Simulation summary

HfZrO4 (Pc), Sc on Hf's site next to a vacancy of O, on the O site with 2 Hf + 1 Zr neighbours at a mean 2.11 Å, net spin 1 μB at charge +2 and 0 μB at charge +1 by DFT-HSE06 (remark: the host also self-traps holes; such energies were too low in their lab check) -> optical ionization energy (vertical) for hole detrapping from charge +2 1.77 eV
monoclinic HfO2 (P21/c), Sc on Hf's site next to interstitial Cu, net spin 1 μB at charge -1 and 0 μB at charge -2 by DFT-HSE06 (remark: one charge is never the lowest (negative U); such energies were too low in their lab check) -> vertical optical ionization energy, electron to the conduction band, initial charge state -2 1.81 eV
m-ZrO2, nickel at the zirconium position, net spin 2 μB at charge -2 and 1 μB at charge -3 by DD-r2SCAN (remark: such values missed their lab check) -> vertical optical ionization energy, electron to the conduction band, initial charge state -3 1.68 eV